cubic BN (F-43m) doped with S on 3.12% of the N sites (2.7×10²¹ cm⁻³) (neutral dopants arranged periodically, fixed undoped r2SCAN cell, without spin-orbit interaction) was studied in r2SCAN (remark: not checked against measurements), where its mean E − E_VBM of the S d level in the CB equals 7.05 eV, its minimum energy E_min of the S d-derived band in the CB (vs. VBM) equals 6.84 eV, its upper edge of the S d level in the conduction band relative to the VBM equals 7.21 eV, its degree of filling of the S d-derived band lying in the conduction band equals 0.0 % and its fraction of the conduction-band S d level localized on S equals 28 %. An In atom (bonded to 5 O; 2.59 Å from the defect) at interstitial H (charge -1; as a hydroxyl; nearest metals Zn at 2.3 Å, Zn at 2.3 Å, Zn at 2.5 Å, Zn at 2.5 Å and In at 2.6 Å) in amorphous In-Zn-O with In:Zn = 1:5 was studied in HSE06 on r²SCAN geometries (remark: such values missed their lab check, which had only other elements; a learned potential made the glass; it may ionize in a larger cell; metals trap two of the electrons, and in HSE06 such forms are almost never as stable as charge +1), where its ¹¹⁵In NMR quadrupolar coupling parameter C_Q equals -295 MHz. Within LAK on r²SCAN geometries, an O atom (bonded to 1 In and 2 Ga; 2.95 Å from the defect) at an O vacancy holding one H (charge -1; as H on metal; the missing O was bonded to 3 Ga; nearest metals Ga at 1.8 Å, Ga at 1.8 Å, Ga at 2.0 Å, Ga at 3.3 Å and Ga at 3.6 Å) in amorphous In-Ga oxide (In:Ga = 1:5) (remark: such values missed their lab check; a learned potential made the glass; metals trap two of the electrons, and in HSE06 such forms are almost never as stable as charge +1) is found to have a C_Q (e²qQ/h) of ¹⁷O of 5.61 MHz. A complex of carbon on the oxygen site and copper at an interstitial site in alpha-Al2O3 (R-3c, no. 167) (charge 0, spin 1/2, about C1 symmetry, nucleus: O with 4 Al at 1.92 to 2.07 Å and 1 Cu at 2.05 Å, 2.05 Å from the atom with the most spin) was studied in HSE06, where its integrated p spin density inside the atomic PAW sphere equals 0.034 electrons. TiO2:Y (rutile, 2 Y_Ti + 1 V_O in 8 f.u.) ((101) film strained to lattice-match MoO2, minimum-energy configuration among those sampled, P1 space group, ideal rutile coordinate system) was studied in LDA (remark: not checked against measurements; the film keeps a shear from its dopants' order; undoped rutile TiO2 comes out much too soft; includes local shifts around the defects), where its ionic contribution to the polarization based on formal charges equals 9.5 μC/cm². Osmium on the hafnium site in baddeleyite-type HfO2 (charge -2, atom: O with 3 Hf at 2.06 to 2.11 Å, 2.9 Å from the defect) was studied in r²SCAN ΔSCF (remark: such values missed their lab check), where its ΔEB(O 1s) relative to the same site in the perfect lattice equals -1.12 eV, its O 1s core-level shift with respect to the site-averaged pristine bulk value equals -0.88 eV, its initial-state contribution to the O 1s core-level shift relative to the same site in the perfect crystal equals -1.05 eV and its ΔEB(O 1s) due to final-state effects (vs. the same site in the pristine host) equals -0.07 eV. Within HSE06 ΔSCF on r²SCAN+rVV10 geometries, an N atom (in H8NSi3; bonded to 3 Si, and to Ga of the surface) of reacted trisilylamine (split into H8NSi3 (on Ga and O) and H (on Ga)) on bare β-Ga2O3 (010) surface (surface coverage 0.73 nm⁻²) (remark: not checked against measurements; the surface is metastable, as it has a lower form; other products may be lower) is found to have a N 1s core-level shift with respect to N bound to 3 Si atoms in gaseous SiH3(NSi2H6) of 1.19 eV. the reaction Mo(CH2CHCH2)Cp(CO)2* → Mo(CH2CHCH2)Cp(CO)* + CO* on Mo(321) precovered with 1.8 CH2CHCH2 per nm² (1.67 nm² surface supercell) was studied in r²SCAN+rVV10//rev-vdW-DF2 (remark: the same calculation in rev-vdW-DF2 missed its lab check on clean surfaces' barriers; the layer rearranges into a higher form than its reference, and a lower one may exist; an adsorbate's ring lies on the surface, and has nearly left its metal; the search may have missed a lower arrangement of the layer), where its activation energy from the adsorbed reactant equals 0.41 eV. Within HSE06-D3(BJ)//r²SCAN+rVV10, the etch step (*Ge)2(*SiH)Ge• + CH3Cl(g) → (*Ge)2(*SiH)GeCl + CH3(g) (the dangling bond taking Cl from CH3Cl) on H-terminated Si0.5Ge0.5(100)-(2×1) with one H per dimer atom (1.22 nm² supercell) (remark: not checked against measurements; one random arrangement of the alloy) is found to have an E_ads = E(surface + reactant) − E(surface) − E(reactant) of -0.29 eV, an energy of reaction for infinitely separated reactants and products of -0.03 eV, an energy of the adsorbed products relative to the separated reactants of -0.09 eV and a desorption energy E_des of the volatile product of 0.06 eV. Within HSE06, F on O's site next to Mg on Ti's site in anatase TiO2 (I41/amd) (charge 0, spin 1/2, about C2v symmetry, nucleus: O with 3 Ti at 1.92 to 2.00 Å, 2.7 Å from the atom with the most spin, mean of 4 alike) (remark: this charge is never the stable one) is found to have a smallest-magnitude principal value of the ¹⁷O hyperfine tensor of -2.82 MHz, a ¹⁷O HFC principal value Aii (second largest in magnitude) of -2.99 MHz, a ¹⁷O A-tensor eigenvalue of largest magnitude of -21.7 MHz and an A_iso^core(¹⁷O) of 5.15 MHz. Within HSE06, a complex of hafnium on the aluminum site and sulfur on the nitrogen site in wurtzite AlN (global-minimum configuration found for each charge state) (remark: not checked against measurements) is found to have an Ω_rel at q = 0 of 21.1 Å³, a dE_f/dε for biaxial strain in the (001) plane, tension positive, q = 0 of -428 meV/% and a formation energy change per unit tensile strain under [100] uniaxial stress, defect charge 0 of -152 meV/%. Within DD-PBE0 on HSE06 geometries, substitutional cadmium in diamond (C) (charge +1, spin 3/2, about Td symmetry, nucleus: C with 3 C at 1.49 Å and 1 Cd at 1.92 Å, with the most spin, mean of 4 alike) is found to have an isotropic ¹³C hyperfine coupling constant of 16.3 MHz, a dipolar ¹³C hyperfine coupling constant T (A∥ = a_iso + 2T) of 17.2 MHz and a Voronoi spin population of the atom of 0.422 electrons.